First-principles data

At the PBE+D3 level, CsRbO6Cl2 in #160 (remark: doubtful: it relaxed to a cell whose proportions differ from the given one's by over 8%) shows an elastic stiffness c33 of 26.68 GPa, an elastic stiffness c44 of 10.79 GPa, a Γ-point frequency of the computational cell's topmost phonon branch of 893.4 cm⁻¹, an energy of mixing ΔE_mix (reference states: RbO3Cl and CsO3Cl, both in space group R3m) of 5.041 meV/atom, a Poisson's ratio (Hill) of 0.288 and a speed of sound (longitudinal, polycrystalline) of 3.287 km/s.
According to DFT (PBEsol), the V_Si⁰ defect in GeSiO4 in #20 (24-atom simulation cell, with respect to the elemental phases) (remark: doubtful: it includes the strain energy of another functional's geometry) has a formation energy of 14.90 eV.
At the DFT (PBE) level, the Si_P defect in Al4PSb3 in #25 (+2% (001) epitaxial strain, dopant fraction 1/4) (remark: doubtful: it includes the strain energy of another functional's geometry) shows a substitution energy E_sub of 1.72 eV.
According to DFT (PBEsol), TiWAl6 in #123 has a density of electronic states g(E) within roughly 0.4 eV on either side of the Fermi level of 0.366 states/eV per atom.
According to DFT (PBEsol), a (11-20) slab of BaSi2 in #191 (12.3 Å thin film) has a density of electronic states g(E) within roughly 0.2 eV on either side of the Fermi level of 0.370 states/eV per atom.
At the DFT (PBEsol) level, the V_Si⁰ defect (site 1 of 2) in Si2GeN4 in #11 (28 atoms/cell) (remark: doubtful: the moment doesn't fit the electron count, so bands are partly filled on this k-mesh) shows a total spin magnetic moment of the cell of 3.867 Bohr magnetons and a highest spin magnetic moment among all atomic sites of 0.662 Bohr magnetons.
At the DFT (PBEsol) level, a (010) slab of Hg6SeTe5 in #8 (6.8 Å thin film) shows a CBM depth below vacuum of 4.22 eV.
At the SevenNet-l3i5 (machine-learned potential) level, a (100) slab of monoclinic InGaO3 (12.7 Å thin film) shows a specific surface energy of 0.37 J m-2.
According to HSE06@PBE, LiAg3H4F8 in #166 has a computed energy band gap of 3.85 eV.
According to rSCAN, the (110) surface of zinc-blende CdS in F-43m (8.4 Å film) has a valence band maximum below the vacuum level of 6.34 eV. Measurements on CdS (phase not stated) find an ionisation energy of 6.7 eV (single crystal, (110) face, 1x1 surface).
According to PBE+D3(BJ), Ti2ZrSSe5 in #156 has a density of electronic states g(E) within roughly 0.4 eV on either side of the Fermi level of 0.263 states/eV per atom.
At the DFT (PBEsol) level, Cd2Zn3O5 in Cm shows a calculated density of 6.208 g/cm3, a mean nearest-neighbour distance of 2.011 Å, an a of 11.24 Å, a lattice parameter b of 3.336 Å, a c lattice constant of 8.252 Å and a cell angle beta (conventional cell) of 120.0 deg.
According to rev-vdW-DF2, HfSnSe4 in #10 has a computed energy band gap of 0.00 eV.
At the DFT (PBEsol) level, NaLaHf2O6 in #44 shows a Γ-point frequency of the computational cell's topmost phonon branch of 800.6 cm⁻¹.
At the DFT (PBE) level, AlIn3P2As2 in #42 shows a formation enthalpy of -0.31 eV per atom.
At the DFT (PBEsol) level, Na2TaNbO6 in #5 shows an atomic volume of 13.5 Å^3/atom.